Simulation summary

- interstitial hydrogen near the interface between amorphous Al₂O₃ and bixbyite In₂O₃(001), 2.6 Å into the bixbyite In2O3 from interface 2, bonded to 1 O at charge +1, bonded to 1 Al + 1 In at charge -1: DFT-r2SCAN (remark: one site in one model; a metastable level in HSE06; not converged with the cell's size; its depth differs with its charge; the same calculation in HSE06 missed its lab check) ε(0/-1) relative to the valence band maximum of bixbyite In₂O₃ 0.77 eV